tetragonal Ba2H2BrI in P4mm, No. 99 by HSE -> enthalpy of formation -1.51 eV per atom
trigonal Ti2Hf2As in P-3m1, No. 164 by GGA-PBEsol -> enthalpy of formation -0.18 eV per atom
tetragonal MoGeSi in I4mm, No. 107 by r²SCAN -> enthalpy of formation -0.26 eV per atom
tetragonal Cu2WTiGe4 in P4mm, No. 99 by optB88-vdW (remark: doubtful: it includes the strain energy of another functional's geometry) -> enthalpy of formation 0.03 eV per atom
tetragonal ZnAg2Au in I-4m2, No. 119 by WC -> enthalpy of formation -0.12 eV per atom
Al2Ge2O7 in C2/m by r²SCAN -> enthalpy of formation -2.38 eV per atom
Pb5Ge2S5Se2 in R3m by r²SCAN -> enthalpy of formation -0.52 eV per atom
Sr2AuP in Fm-3m by r2SCAN+D3(BJ) (remark: doubtful: it includes the strain energy of another functional's geometry) -> enthalpy of formation -1.06 eV per atom
monoclinic ZnCu2Cd3O6 in C2, No. 5 by MACE-MPA-0 (machine-learned potential) -> enthalpy of formation -0.92 eV per atom
tetragonal RuNa2ClBr5 in I4mm, No. 107 by PET-OMat-S (machine-learned potential) -> enthalpy of formation -0.98 eV per atom
SnGe8Si3 in P3m1 by optB88-vdW -> enthalpy of formation 0.08 eV per atom
tetragonal SnPt2MgSr in I-4m2, No. 119 by LDA -> enthalpy of formation -0.79 eV per atom
cubic RhPdFeGe in F-43m, No. 216 by LDA (remark: doubtful: it includes the strain energy of another functional's geometry) -> enthalpy of formation -0.15 eV per atom
trigonal Pb3Sn3Si2 in P3m1, No. 156 by MACE-MPA-0 (machine-learned potential) -> enthalpy of formation 0.26 eV per atom
tetragonal Zn4BaGeSi2 in P4/mmm, No. 123 by GGA-PBEsol -> enthalpy of formation -0.21 eV per atom
rhombohedral GaZn3InSe6 in R3m, No. 160 by BEEF-vdW -> enthalpy of formation -0.58 eV per atom